Relaxed structures from a DFT study of interstitial O at the C core of the 90° Shockley partial in SiC (F-43m)

They can include metastable forms and reference structures, such as a clean host or a free molecule. Learned potentials proposed many of the starting structures, and made any amorphous part.

The defect in the perfect supercell (C288OSi288), relaxed in r2SCAN:
577
Lattice="16.0065 -15.0911 0 16.0065 15.0911 0 0 0 12.3218" pbc="T T T"
C 16.007 -13.205 0.002
Si 17.785 -12.578 0.001
C 12.451 -10.688 0.002
C 17.79 -10.691 0
Si 14.231 -10.062 0.001
C 8.891 -8.177 0.002
C 14.232 -8.177 0.001
Si 10.672 -7.551 0.002
Si 16.011 -7.548 0.001
C 10.672 -5.668 0.003
C 16.009 -5.662 0.002
C 21.339 -5.646 0.007
Si 7.111 -5.041 0.003
Si 12.451 -5.041 0.003
Si 17.786 -5.031 0.002
Si 23.102 -4.969 0.03
C 7.111 -3.159 0.003
C 12.451 -3.157 0.004
C 17.784 -3.144 0.003
C 23.106 -3.095 0.021
C 28.454 -3.136 0
Si 3.553 -2.522 0.001
Si 8.892 -2.538 0.006
Si 14.228 -2.522 0.003
Si 19.561 -2.51 0.004
Si 24.893 -2.49 0.007
C 8.894 -0.658 0.008
C 3.554 -0.635 0.001
C 14.227 -0.636 0.004
C 19.56 -0.624 0.003
C 24.896 -0.608 0.005
C 30.233 -0.626 0.001
Si -0.001 0 0.002
Si 5.333 -0.012 0.001
Si 10.679 -0.045 0.019
Si 16.004 -0.003 0.003
Si 21.336 0.013 0.005
Si 26.676 0.012 0.003
C 10.687 1.822 0.035
C 5.335 1.876 -0.001
C 16.002 1.884 0.003
C 21.337 1.896 0.003
C 26.677 1.895 0.002
Si 12.448 2.5 0.008
Si 17.78 2.516 0.002
Si 23.116 2.523 0.003
Si 28.457 2.519 0.002
C 12.442 4.394 0.001
C 17.779 4.402 0.002
C 23.117 4.406 0.002
Si 14.219 5.027 0.001
Si 19.557 5.032 0.002
Si 24.897 5.031 0.002
C 19.557 6.916 0.001
Si 15.998 7.544 -0.001
Si 21.337 7.542 0.002
C 16.001 9.431 0.001
C 21.337 9.426 0.002
Si 17.78 10.058 0.001
C 17.781 11.944 0.002
Si 14.226 12.579 0.001
Si 15.118 -12.576 1.542
C 15.12 -10.691 1.541
C 20.458 -10.693 1.538
Si 11.561 -10.062 1.542
Si 16.9 -10.063 1.54
C 11.562 -8.178 1.542
C 16.9 -8.176 1.541
C 22.235 -8.174 1.536
Si 13.342 -7.551 1.542
Si 18.679 -7.546 1.54
Si 24.011 -7.538 1.532
C 8.002 -5.666 1.543
C 13.341 -5.667 1.543
C 18.673 -5.659 1.543
C 24.004 -5.645 1.545
Si 9.782 -5.042 1.543
Si 15.119 -5.035 1.542
Si 20.449 -5.025 1.545
Si 25.783 -5.02 1.54
C 9.783 -3.159 1.545
C 4.443 -3.149 1.542
C 15.118 -3.149 1.543
C 20.448 -3.136 1.546
C 25.784 -3.133 1.541
Si 6.223 -2.524 1.542
Si 11.564 -2.535 1.549
Si 16.895 -2.517 1.543
Si 27.563 -2.509 1.541
C 0.888 -0.63 1.542
C 6.224 -0.638 1.542
C 16.893 -0.63 1.543
C 22.223 -0.607 1.549
C 27.564 -0.623 1.542
Si 2.667 -0.003 1.541
Si 8.004 -0.013 1.542
Si 13.339 -0.01 1.546
Si 18.67 0.003 1.543
Si 24.004 0.014 1.544
Si 29.344 0.003 1.542
C 2.669 1.883 1.541
C 8.004 1.875 1.541
C 13.339 1.879 1.547
C 18.669 1.889 1.542
C 24.006 1.897 1.543
C 29.345 1.888 1.542
Si 4.448 2.511 1.54
Si 9.783 2.502 1.545
Si 15.114 2.513 1.544
Si 20.447 2.522 1.542
Si 25.786 2.521 1.542
C 9.779 4.397 1.537
C 15.111 4.4 1.542
C 20.447 4.406 1.542
C 25.788 4.404 1.542
Si 6.23 5.028 1.533
Si 11.554 5.03 1.539
Si 16.889 5.03 1.542
Si 22.227 5.033 1.542
C 11.554 6.919 1.534
C 16.888 6.916 1.54
C 22.227 6.916 1.542
Si 13.331 7.547 1.539
Si 18.668 7.545 1.541
Si 24.008 7.541 1.542
C 13.333 9.435 1.539
C 18.669 9.43 1.541
Si 15.112 10.062 1.541
Si 20.449 10.057 1.542
C 15.114 11.948 1.541
Si 16.893 12.575 1.542
Si 22.221 -2.488 1.552
C 11.567 -0.656 1.555
C 16.007 -13.206 3.081
Si 17.787 -12.578 3.081
C 12.451 -10.69 3.082
C 17.789 -10.692 3.081
Si 14.231 -10.063 3.082
Si 19.568 -10.064 3.08
C 8.892 -8.176 3.082
C 14.232 -8.178 3.082
C 19.567 -8.176 3.081
Si 10.672 -7.552 3.082
Si 16.01 -7.549 3.082
Si 21.345 -7.545 3.078
C 10.673 -5.668 3.083
C 16.007 -5.663 3.083
C 21.341 -5.657 3.083
Si 7.112 -5.037 3.082
Si 12.452 -5.042 3.084
Si 17.785 -5.031 3.083
Si 23.116 -5.02 3.083
C 7.113 -3.151 3.082
C 12.454 -3.159 3.086
C 17.782 -3.144 3.083
C 23.114 -3.131 3.084
C 28.452 -3.14 3.081
Si 3.555 -2.519 3.082
Si 8.893 -2.527 3.082
Si 14.229 -2.522 3.084
Si 19.558 -2.51 3.084
Si 24.894 -2.505 3.082
C 3.556 -0.633 3.082
C 8.893 -0.64 3.082
C 14.229 -0.635 3.085
C 19.558 -0.623 3.084
C 24.895 -0.619 3.082
C 30.233 -0.627 3.082
Si -0.001 -0.001 3.081
Si 5.335 -0.006 3.081
Si 10.672 -0.012 3.085
Si 16.005 -0.002 3.084
Si 21.334 0.017 3.084
Si 26.675 0.006 3.082
C 5.336 1.881 3.081
C 10.671 1.878 3.087
C 16.004 1.885 3.084
C 21.335 1.899 3.083
C 26.676 1.891 3.082
Si 7.115 2.509 3.08
Si 12.447 2.512 3.084
Si 17.781 2.517 3.083
Si 23.116 2.524 3.082
Si 28.456 2.516 3.082
C 7.115 4.397 3.078
C 12.443 4.401 3.083
C 17.779 4.403 3.082
C 23.117 4.407 3.082
Si 8.892 5.029 3.079
Si 14.221 5.03 3.082
Si 19.557 5.033 3.082
Si 24.897 5.031 3.082
C 8.891 6.919 3.075
C 14.221 6.918 3.08
C 19.558 6.918 3.081
Si 10.668 7.55 3.077
Si 16 7.546 3.081
Si 21.338 7.544 3.081
C 10.667 9.438 3.08
C 16.002 9.432 3.081
C 21.339 9.429 3.082
Si 12.445 10.065 3.08
Si 17.781 10.06 3.081
C 17.782 11.946 3.081
Si 14.225 12.578 3.081
Si 15.118 -12.577 4.622
C 15.12 -10.691 4.622
C 20.456 -10.694 4.622
Si 11.561 -10.062 4.622
Si 16.9 -10.063 4.622
C 11.562 -8.178 4.622
C 16.901 -8.177 4.623
C 22.234 -8.177 4.621
Si 13.342 -7.552 4.622
Si 18.68 -7.547 4.622
Si 24.008 -7.542 4.614
C 8.002 -5.665 4.621
C 13.342 -5.668 4.623
C 18.675 -5.66 4.623
C 24.005 -5.649 4.621
Si 9.782 -5.041 4.621
Si 15.119 -5.035 4.623
Si 20.451 -5.028 4.622
Si 25.784 -5.021 4.62
C 9.783 -3.157 4.621
C 4.444 -3.148 4.622
C 15.118 -3.149 4.624
C 20.449 -3.139 4.622
C 25.784 -3.134 4.622
Si 6.223 -2.523 4.622
Si 11.563 -2.53 4.622
Si 16.895 -2.517 4.624
Si 22.222 -2.493 4.617
Si 27.564 -2.509 4.622
C 0.888 -0.63 4.622
C 6.224 -0.637 4.622
C 11.563 -0.645 4.621
C 16.894 -0.63 4.624
C 22.224 -0.61 4.619
C 27.564 -0.623 4.622
Si 2.667 -0.003 4.622
Si 8.003 -0.012 4.621
Si 13.339 -0.007 4.623
Si 18.67 0.003 4.624
Si 24.004 0.013 4.62
Si 29.344 0.003 4.622
C 2.668 1.883 4.622
C 8.003 1.876 4.621
C 13.336 1.882 4.624
C 18.67 1.89 4.623
C 24.006 1.896 4.621
C 29.345 1.888 4.622
Si 4.447 2.51 4.622
Si 9.78 2.508 4.622
Si 15.114 2.514 4.623
Si 20.447 2.523 4.623
Si 25.786 2.52 4.621
C 9.777 4.401 4.629
C 15.11 4.401 4.623
C 20.447 4.407 4.622
C 25.788 4.404 4.622
Si 6.227 5.025 4.619
Si 11.554 5.032 4.625
Si 16.889 5.031 4.622
Si 22.227 5.033 4.622
C 11.555 6.921 4.622
C 16.89 6.917 4.621
C 22.228 6.917 4.622
Si 13.333 7.548 4.62
Si 18.669 7.545 4.622
Si 24.008 7.542 4.622
C 13.334 9.435 4.621
C 18.67 9.431 4.621
Si 15.113 10.062 4.621
Si 20.449 10.057 4.622
C 15.114 11.948 4.622
Si 16.893 12.575 4.622
Si 23.109 -4.981 6.143
C 16.006 -13.205 6.161
Si 17.785 -12.579 6.161
C 12.451 -10.689 6.162
C 17.789 -10.692 6.162
Si 14.231 -10.062 6.162
Si 19.568 -10.065 6.164
C 8.891 -8.176 6.162
C 14.232 -8.178 6.163
C 19.571 -8.177 6.164
Si 10.672 -7.551 6.162
Si 16.011 -7.548 6.163
Si 21.35 -7.55 6.165
C 10.672 -5.667 6.162
C 16.009 -5.662 6.163
C 21.345 -5.655 6.162
Si 7.112 -5.04 6.161
Si 12.451 -5.04 6.162
Si 17.787 -5.031 6.163
C 7.112 -3.156 6.161
C 12.451 -3.156 6.162
C 17.784 -3.144 6.163
C 23.11 -3.106 6.15
C 28.454 -3.136 6.162
Si 3.554 -2.521 6.162
Si 8.893 -2.534 6.16
Si 14.228 -2.522 6.163
Si 19.561 -2.511 6.163
Si 24.894 -2.492 6.157
C 8.894 -0.651 6.158
C 3.554 -0.635 6.162
C 14.227 -0.635 6.163
C 19.56 -0.624 6.163
C 24.896 -0.61 6.16
C 30.233 -0.626 6.162
Si -0.001 0 6.162
Si 5.333 -0.012 6.163
Si 10.674 -0.026 6.157
Si 16.004 -0.002 6.164
Si 21.336 0.012 6.161
Si 26.676 0.011 6.161
C 5.334 1.876 6.163
C 10.676 1.858 6.152
C 16.003 1.885 6.163
C 21.337 1.896 6.162
C 26.677 1.894 6.161
Si 7.114 2.497 6.162
Si 12.448 2.509 6.163
Si 17.78 2.516 6.163
Si 23.116 2.522 6.162
Si 28.457 2.518 6.162
C 7.115 4.387 6.16
C 12.438 4.401 6.169
C 17.779 4.402 6.162
C 23.117 4.406 6.162
Si 8.88 5.027 6.172
Si 14.22 5.03 6.164
Si 19.558 5.032 6.162
Si 24.897 5.031 6.162
C 8.888 6.924 6.165
C 14.223 6.918 6.16
C 19.558 6.917 6.162
Si 16.002 7.546 6.161
Si 21.337 7.543 6.162
Si 10.666 7.555 6.163
C 10.667 9.444 6.163
C 16.003 9.432 6.161
C 21.338 9.427 6.162
Si 12.447 10.068 6.162
Si 17.781 10.059 6.161
C 17.782 11.945 6.162
Si 14.226 12.58 6.162
Si 23.986 -7.42 7.644
Si 15.12 -12.574 7.702
C 15.121 -10.689 7.702
C 20.457 -10.698 7.704
Si 11.562 -10.061 7.702
Si 16.9 -10.061 7.703
C 11.562 -8.177 7.702
C 16.901 -8.175 7.702
C 22.256 -8.182 7.713
Si 13.342 -7.55 7.702
Si 18.68 -7.545 7.704
C 8.001 -5.667 7.702
C 13.341 -5.665 7.703
C 18.678 -5.658 7.703
C 23.995 -5.559 7.674
Si 9.781 -5.043 7.702
Si 15.119 -5.034 7.703
Si 20.455 -5.024 7.702
Si 25.791 -4.981 7.693
C 4.44 -3.155 7.702
C 9.782 -3.16 7.701
C 15.118 -3.148 7.704
C 20.452 -3.136 7.702
C 25.788 -3.105 7.698
Si 6.22 -2.534 7.701
Si 11.562 -2.533 7.701
Si 16.895 -2.516 7.704
Si 22.226 -2.491 7.699
Si 27.57 -2.493 7.702
C 6.218 -0.652 7.702
C 11.562 -0.651 7.699
C 0.886 -0.631 7.702
C 16.893 -0.63 7.704
C 22.226 -0.61 7.701
C 27.568 -0.612 7.701
Si 2.663 -0.008 7.702
Si 8.001 -0.038 7.698
Si 13.337 -0.011 7.703
Si 18.671 0.002 7.704
Si 24.006 0.015 7.701
Si 29.347 0.009 7.702
C 8 1.839 7.697
C 2.663 1.88 7.701
C 13.335 1.877 7.703
C 18.67 1.889 7.703
C 24.007 1.898 7.702
C 29.347 1.893 7.702
Si 9.789 2.446 7.687
Si 4.441 2.5 7.703
Si 15.113 2.512 7.703
Si 20.448 2.521 7.703
Si 25.787 2.522 7.702
C 9.784 4.342 7.694
C 15.11 4.399 7.703
C 20.447 4.405 7.702
C 25.788 4.405 7.702
Si 6.24 5 7.708
Si 11.552 5.027 7.717
Si 16.889 5.029 7.702
Si 22.227 5.032 7.702
C 11.553 6.923 7.706
C 16.889 6.915 7.702
C 22.227 6.916 7.702
Si 13.338 7.548 7.7
Si 18.668 7.543 7.702
Si 24.008 7.541 7.702
C 13.337 9.439 7.702
C 18.668 9.428 7.702
Si 15.116 10.063 7.701
Si 20.448 10.053 7.702
C 15.116 11.95 7.702
Si 16.893 12.574 7.702
C 16.009 -13.202 9.243
Si 17.786 -12.576 9.243
C 12.452 -10.687 9.243
C 17.79 -10.69 9.242
Si 14.231 -10.061 9.243
Si 19.571 -10.061 9.242
C 8.891 -8.176 9.243
C 14.232 -8.176 9.243
C 19.573 -8.173 9.241
Si 10.671 -7.551 9.243
Si 16.011 -7.547 9.243
Si 21.355 -7.537 9.244
C 10.671 -5.668 9.243
C 16.009 -5.661 9.243
C 21.347 -5.647 9.242
Si 7.11 -5.043 9.243
Si 12.451 -5.04 9.243
Si 17.787 -5.03 9.243
Si 23.113 -4.98 9.249
C 7.11 -3.16 9.243
C 12.45 -3.156 9.243
C 17.785 -3.143 9.244
C 23.114 -3.103 9.243
C 28.469 -3.108 9.242
Si 3.546 -2.532 9.243
Si 8.891 -2.539 9.243
Si 14.228 -2.522 9.244
Si 19.563 -2.51 9.244
Si 24.897 -2.487 9.243
C 3.54 -0.654 9.243
C 8.891 -0.659 9.243
C 14.226 -0.636 9.244
C 19.561 -0.624 9.244
C 24.897 -0.606 9.243
C 30.239 -0.616 9.243
Si 0.002 0.004 9.243
Si 5.314 -0.044 9.244
Si 10.673 -0.039 9.242
Si 16.003 -0.003 9.244
Si 21.337 0.012 9.243
Si 26.678 0.014 9.243
C 5.297 1.823 9.243
C 10.674 1.839 9.243
C 16.002 1.884 9.244
C 21.337 1.896 9.243
C 26.678 1.897 9.243
Si 7.065 2.398 9.242
Si 12.445 2.497 9.244
Si 17.78 2.515 9.243
Si 23.117 2.523 9.243
Si 28.458 2.52 9.243
C 7.053 4.234 9.233
C 12.444 4.387 9.242
C 17.779 4.401 9.243
C 23.117 4.406 9.243
Si 14.221 5.026 9.243
Si 19.557 5.031 9.243
Si 24.897 5.031 9.243
C 14.22 6.913 9.241
C 19.557 6.915 9.243
C 8.905 7.403 9.217
Si 15.999 7.543 9.242
Si 21.337 7.541 9.243
Si 10.729 7.671 9.233
C 16 9.429 9.242
C 21.337 9.425 9.243
C 10.7 9.532 9.239
Si 12.468 10.108 9.241
Si 17.778 10.055 9.242
C 17.776 11.938 9.242
Si 14.235 12.593 9.242
Si 8.873 4.593 9.274
O 8.637 6.106 9.68
Si 15.12 -12.574 10.783
C 15.121 -10.689 10.783
C 20.461 -10.693 10.779
Si 11.561 -10.061 10.783
Si 16.901 -10.061 10.782
C 11.562 -8.177 10.783
C 16.901 -8.175 10.782
C 22.249 -8.158 10.773
Si 13.341 -7.55 10.783
Si 18.681 -7.545 10.781
Si 23.991 -7.398 10.812
C 8.001 -5.668 10.784
C 13.341 -5.665 10.784
C 18.677 -5.657 10.783
C 23.981 -5.535 10.83
Si 9.781 -5.043 10.784
Si 15.119 -5.034 10.784
Si 20.455 -5.022 10.785
Si 25.783 -4.98 10.791
C 4.439 -3.157 10.783
C 9.781 -3.161 10.785
C 15.117 -3.148 10.784
C 20.452 -3.135 10.785
C 25.789 -3.103 10.787
Si 6.219 -2.537 10.785
Si 11.562 -2.535 10.785
Si 16.895 -2.516 10.784
Si 22.226 -2.49 10.789
Si 27.57 -2.492 10.784
C 6.216 -0.657 10.784
C 11.562 -0.653 10.788
C 0.886 -0.631 10.783
C 16.893 -0.63 10.784
C 22.226 -0.609 10.786
C 27.568 -0.611 10.784
Si 2.663 -0.007 10.783
Si 7.998 -0.045 10.789
Si 13.336 -0.012 10.786
Si 18.671 0.002 10.784
Si 24.006 0.016 10.785
Si 29.348 0.009 10.783
C 7.999 1.827 10.788
C 2.664 1.881 10.784
C 13.334 1.876 10.786
C 18.669 1.888 10.784
C 24.007 1.898 10.784
C 29.347 1.893 10.783
Si 9.803 2.398 10.825
Si 4.442 2.503 10.782
Si 15.112 2.511 10.784
Si 20.448 2.52 10.784
Si 25.787 2.522 10.784
C 9.818 4.234 10.831
C 15.11 4.398 10.783
C 20.447 4.405 10.783
C 25.788 4.405 10.783
Si 6.244 5.017 10.768
Si 11.544 5 10.774
Si 16.889 5.028 10.783
Si 22.227 5.032 10.783
C 11.534 6.909 10.767
C 16.888 6.914 10.782
C 22.227 6.915 10.783
Si 13.326 7.541 10.779
Si 18.667 7.543 10.783
Si 24.007 7.54 10.783
C 13.333 9.435 10.78
C 18.668 9.427 10.783
Si 15.113 10.06 10.783
Si 20.447 10.052 10.783
C 15.115 11.948 10.783
Si 16.892 12.573 10.783
Si 19.57 -10.063 12.319
C 19.57 -8.174 12.321
Si 21.348 -7.539 12.316
Si 7.116 2.498 12.318
C 7.12 4.391 12.312
Si 8.894 5.017 12.3
C 8.89 6.933 12.303
C 14.217 6.915 12.32
Si 10.66 7.555 12.314
C 10.666 9.445 12.318
Si 12.445 10.068 12.32
